hydroxylated (1̄11)-oriented monoclinic HfO₂ bearing 2.3 terminal hydroxyls and 2.3 bridging hydroxyls (OH) per nm², etch step *Hf + *OH + HF(g) → *Hf-F + H2O(g) (HF turning OH into H2O), 1.31 nm² surface cell by ωB97M-V//r2SCAN+rVV10 (remark: not checked against measurements; a barrierless path may exist; a better way to the gas may need less; a higher saddle may lie on the way; a lower path may exist; the saddle covers only a later part of the step) -> overall barrier including desorption (largest rise from any state to a later one) 1.16 eV
bare W(110), Cl atom (bonded to 3 W of the surface) of the adsorbed product of the step SiH2Cl2 → SiH2Cl* + Cl*, coverage 0.88 per nm² by RPBE ΔSCF on r2SCAN+rVV10 geometries (remark: not checked against measurements; the product may have lower forms) -> Cl 2p3/2 binding energy shift relative to Cl bonded to Si in gas-phase SiH₂Cl₂ (work function of the adsorbate-free surface added) -2.04 eV
gas-phase DI channel e⁻ + SbOF → 2e⁻ + SbO⁺ + F by CCSD(T)//ωB97X-D3(BJ) (remark: not checked against measurements) -> 0 K thermochemical threshold energy 12.69 eV
baddeleyite-type TiO2 with 4 Zr for Ti in 8 formula units, one quasi-random cell, stress-free by HSE06 on r2SCAN+rVV10 geometries (remark: not checked against measurements; functionals give different forms of the baddeleyite-type cell; these methods wrongly put other TiO2 phases below rutile; the baddeleyite-type cell's phonons weren't tested) -> ΔE_tot w.r.t. the rutile-type phase -67.2 meV per formula unit
bare CoSi2(111), ending in a Si-Co-Si trilayer, surface Co atom (bonded to 5 Si, and to O of the adsorbate; 0.5 Å below the adsorbate-free surface's top heavy atom) beside reacted O3 (split into 2 × O (on Si) and O (on Co and Si)), coverage 0.91 per nm² by RPBE ΔSCF on r2SCAN+rVV10 geometries (remark: its lab check passed, but had no case like this; other products may be lower) -> Co 2p3/2 core-level shift with respect to the substrate line -0.46 eV
a C dangling bond (backed by three C, a C on a Si site of the top layer) near the interface of SiO2 on the polar faces of 4H-SiC (model 4), 0.9 Å into the 4H-SiC from interface 1, the Si face, (0001), of 4H-SiC against SiO2, total charge 0, reaction: among the atoms of C• + NH3, a step that breaks Si-N and forms C-N by r2SCAN+rVV10 (remark: one path at one site in one model; a more direct path may be much lower; not checked against measurements) -> activation energy of the forward reaction 0.62 eV
the gas-phase dissociation TaF5(C2H4) → TaF4(C2H4) + F by B2GP-PLYP-D3(BJ)//ωB97X-D3(BJ) (remark: not checked against measurements) -> bond dissociation energy D_0 5.72 eV
bare Si(001)-2×1 surface, reaction SiCl2(g) → SiCl2* (addition to dangling bonds; the Si atom bridges the two sites) at neighbouring atoms of two dimers in one row (bare Ge and bare Ge), 2.36 nm² surface cell by r2SCAN+rVV10 (remark: a state with two lone dangling bonds may have a lower, spin-polarized form) -> length of the shorter of the two newly formed Si–Ge bonds in the product 2.44 angstrom, product Si–Ge distance for the longer of the two bonds formed in the reaction 2.46 angstrom
a-Ga₂O₃, O atom (bonded to 3 Ga; 2.63 Å from the defect) at interstitial H (charge -1; as H on metal; nearest metals Ga at 1.6 Å, Ga at 2.2 Å, Ga at 2.5 Å, Ga at 2.6 Å and Ga at 3.2 Å) by DFT (r2SCAN) (remark: not checked against measurements; a learned potential made the glass; usually not the lowest form at this charge; includes a lasting rearrangement of the glass; without the cell's charged background, about 0.2 eV higher per unit of positive charge; with the core hole its sign may differ) -> initial-state O 1s core-level binding energy shift relative to the O average in the defect-free film 0.07 eV, initial-state O 1s core-level binding energy shift relative to the same atom in the defect-free structure -0.06 eV
amorphous InGaZnO₄ cooled from the melt at 3 K/ps, nearest metal to an H on metal at an O vacancy holding one H (charge -1; with two electrons trapped on metals) by HSE06 on r2SCAN geometries (remark: such values missed their lab check; a learned potential made the glass; some sites may ionize in a larger cell; most sites are probably less stable than at charge +1) -> mean absolute ⁶⁷Zn quadrupolar coupling constant C_Q over 7 sites where that atom is Zn 24.8 MHz, lower end of the range of ⁶⁷Zn C_Q magnitudes across 7 sites occupied by zinc 14.9 MHz, highest absolute value of C_Q(⁶⁷Zn) across 7 Zn-occupied sites 39.0 MHz, 1σ spread in the magnitude of C_Q(⁶⁷Zn) across 7 Zn sites 9.5 MHz
interstitial Al in amorphous Si₂N₂O, 0 charge state, average over supercells by DFT (r2SCAN) (remark: not checked against measurements; a learned potential made the glass; a saddle is unconfirmed; a lower path may be missing; charge or spin leaves the guest in some cells; the guest binds to a flaw of the glass in some cells) -> ΔE‡ for 10 Å migration from the lowest-energy site 4.49 eV
Al-Ca compound Al₂Ca (Fd3̄m), Ca interstitial, after kicking one aluminum atom out of its site by LAK + defect scattering theory (remark: not checked against measurements; less reliable, as a host atom has left its site) -> Δρ0/c in the dilute limit 26.3 μΩ cm per at.%
the aqueous equilibrium [SiO(OH)3]⁻ + C7H6O3 ⇌ [Si(C7H4O3)(OH)3]⁻ + H2O, ligand, in any protonation state: salicylate by ωB97M-V/SMD//B3LYP-D4 with 12 explicit outer waters plus a DLPNO-CCSD(T) correction found without them (remark: not checked against measurements, and ωB97M-V/SMD's mean absolute error on binding constants is 1.8 log units) -> logarithm of the equilibrium constant (log_10 K) at 25 °C 2.4
sphalerite zinc telluride, substitutional Re impurity at the Zn site by hybrid DFT (HSE06) (remark: spin-orbit coupling matters here, and is left out; less sure for a partly filled d or f shell; a charge may not be stable) -> (0/-1) thermodynamic transition level above the valence band edge 1.98 eV, (0/-1) thermodynamic transition level below the conduction band edge 0.34 eV, (-1/-2) thermodynamic transition level above the valence band edge 2.01 eV, (-1/-2) thermodynamic transition level below the conduction band edge 0.31 eV
In-Ga-Zn oxide (amorphous, 1:4:1 metal atomic ratio), H atom (neighbours Ga at 1.55 Å (which has 3 O); nearest O at 2.64 and 2.72 Å) at interstitial H (charge -1; as H on metal; nearest metals Ga at 1.6 Å, Ga at 2.9 Å, Ga at 3.1 Å, In at 3.2 Å and In at 3.2 Å) by LAK on r2SCAN geometries (remark: such values missed their lab check, which had only other elements; a learned potential made the glass; usually not the lowest form at this charge; includes a lasting rearrangement of the glass) -> ²H quadrupole coupling constant C_Q 0.080 MHz, ηQ 0.02
amorphous SiO₂ with 4.1×10¹⁴ OH/cm², reaction MoF6 → MoF5* + F* at a full inhibitor layer of ethanol (bound by EtOH + OH* → C2H5O* + H2O; 3.4 per nm²), 1.45 nm² supercell by rev-vdW-DF2//r2SCAN+rVV10 (remark: not checked against measurements; one patch of a glass that a learned potential made; the slab has a lower form) -> apparent activation energy relative to the separated reactants 0.56 eV, Ea from the adsorbed state 0.86 eV, reaction energy to the adsorbed products, relative to the separated reactants 0.07 eV